Simulation summary

DFT (PBE) gives LaMgAg₂ (Fm3̄m) a net magnetization of 0.00 μB per atom.

PET-MAD, harmonic (on a structure that the potential relaxed and DFT didn't) gives Na4TiS4 (P-421c) a lowest Γ-point optical phonon frequency from a machine-learned potential (negative if imaginary) of 55 cm-1, a ML-potential frequency of the top Gamma-point phonon excluding the LO shift of 429 cm-1, a minimum phonon frequency over cell-doubling q-points with a machine-learned interatomic potential (negative values denote imaginary frequencies) of -12 cm-1 and a maximum phonon frequency (machine-learning potential) of 447 cm-1.

DFT (PBE) gives Li₅Cu₂Al (P4̄m2) (spin polarisation off) a density of 2.53 g cm⁻³, an atomisation energy per atom of 2.41 eV/atom and a density of states at the Fermi level of 0.38 per eV per atom.

DD-RSH-CAM with spin-orbit coupling predicts that KLiTe (P63/mmc) has a calculated Eg of 3.79 eV.

r²SCAN+rVV10 predicts that K₂Pb₂S₃ (C2/c) has a density of 4.44 g cm⁻³ and an atomisation energy per atom of 3.43 eV/atom.

hybrid DFT (HSE06) predicts that Cs2FeF7 (I4/mmm) has a mean atomic volume of 19.6 A^3/atom.

DFT (r2SCAN) predicts that NaCo2S2 (P-3m1) has a density of 4.06 g cm⁻³, an energy relative to the most stable decomposition products of 74 meV per atom, an atomisation energy per atom of 3.92 eV/atom and a density of states at the Fermi level of 0.13 per eV per atom.

DFT (r2SCAN) gives NbFeCo₄Al₂ (P4/mmm) a net magnetization of 0.00 μB per atom.

hybrid DFT (HSE06) gives Lu₂AgNbO₆ (Pnnm) a calculated Eg of 3.76 eV.

DFT (r2SCAN) gives La₂Ni₂I (P6̄m2) a density of 6.64 g cm⁻³, an energy relative to the most stable decomposition products of -61 meV per atom, an atomisation energy per atom of 4.46 eV/atom and a density of states at the Fermi level of 0.89 per eV per atom.

DFT (r2SCAN) predicts that rhombohedral Gd₂Co₇ has a net magnetization of 0.48 μB per atom. In experiments on Gd2Co7 (phase not stated), the saturation moment per atom is 0.267 μB (4.2 K, crystalline compound).

r²SCAN+D4 predicts that P2S19 (R3) has a mean atomic volume of 30.2 A^3/atom.